Computed values

DFT (LDA) gives the Al4HgNi (11-20) surface (R-3m) (d_slab = 6.2 Å) a mean density of states in a window of roughly ±0.2 eV centred on EF of 0.459 states/eV per atom.
In experiments on bulk SiO2 (amorphous, fused silica), the band gap is 9.0 eV (298 K). DFT (LDA) predicts that the α-cristobalite silica (001) surface (P4_12_12) (d_slab = 6.9 Å) has a theoretical band gap Eg of 3.62 eV.
DFT (PBE) gives a (110) thin film of zirconium monosulfide (thickness: approx. 8 Å) a workfunction of 3.00 eV.
DFT (LDA) predicts that a neutral Se vacancy (site 3 of 3) in Al2Se3 (Cc) (30-atom cell, Se-rich) has a defect formation enthalpy ΔHf of 2.38 eV.
HSE06@PBE gives the AlBAs2 (11-20) surface (R3m) (d_slab = 16.7 Å) an IP of 5.01 eV.
DFT (PBEsol) predicts that neutral S_{i} in Mg6SeSTe4 (C2/m) (supercell size: 36 atoms, reference: pure elements) has a defect formation enthalpy ΔHf of 0.38 eV.
In experiments on KNiF3 (Pm-3m), the ordered moment is 2.2 μB (perovskite, for Ni). DFT (r2SCAN) predicts that perovskite potassium nickel trifluoride has a largest local magnetic moment (spin contribution) of 1.702 μ_B.
LAK predicts that ordered Hg0.5Zn0.5S (R3m) has a theoretical Eg^dir of 1.103 eV.
MACE-MPA-0 (machine-learned potential) predicts that the ordered Si0.5Ge0.5 (10-10) surface (R-3m) (film thickness: 5.7 Å, termination: H) has a γ (relative to bulk and molecular H2) of 0.312 J m⁻².
DFT (PBEsol) gives Sn6SiGeO16 (Immm) a density of 6.588 g/cm^3, a mean distance to the closest neighbouring atom of 1.940 Å, a unit-cell edge length a of 6.573 Å, a length of lattice vector b of 6.592 Å, a c-axis lattice parameter of 12.44 Å and an average distance between Ge and its 6 nearest neighbours of 1.915 Å.
LDA (VWN) predicts that P_{S} (site 3 of 4) in SnHfS4 (P3m1) (P doping level: 25%) (remark: doubtful) has a total magnetic moment per cell of 0.000 μ_B and a largest local magnetic moment (spin contribution) of 0.000 μ_B.
DFT (PBE) predicts that Pt4Ir (I4/m) has an average volume per atom of 15.4 Å3/atom.